Computed values

r2SCAN gives Ba2IrO6 in P6_3mc, #186 a F_vib(50 K) of 55 meV atom⁻¹, a F_vib(100 K) of 51 meV atom⁻¹, a F_vib(200 K) of 36 meV atom⁻¹, a F_vib(298 K) of 13 meV atom⁻¹, a F_vib(600 K) of -97 meV atom⁻¹ and a F_vib(1000 K) of -299 meV atom⁻¹. r2SCAN gives MnGa2 in P4/mmm, #123 a F_vib(50 K) of 32 meV atom⁻¹, a F_vib(100 K) of 29 meV atom⁻¹, a F_vib(200 K) of 11 meV atom⁻¹, a F_vib(298 K) of -18 meV atom⁻¹, a F_vib(600 K) of -148 meV atom⁻¹ and a F_vib(1000 K) of -381 meV atom⁻¹. r2SCAN predicts that MgB2O4 in C2/c, #15 has a F_vib(50 K) of 116 meV atom⁻¹, a F_vib(100 K) of 116 meV atom⁻¹, a F_vib(200 K) of 113 meV atom⁻¹, a F_vib(298 K) of 106 meV atom⁻¹, a F_vib(600 K) of 58 meV atom⁻¹ and a F_vib(1000 K) of -53 meV atom⁻¹. r2SCAN predicts that AgPdF6 in P-1, #2 has a F_vib(50 K) of 52 meV atom⁻¹, a F_vib(100 K) of 49 meV atom⁻¹, a F_vib(200 K) of 36 meV atom⁻¹, a F_vib(298 K) of 13 meV atom⁻¹, a F_vib(600 K) of -94 meV atom⁻¹ and a F_vib(1000 K) of -293 meV atom⁻¹.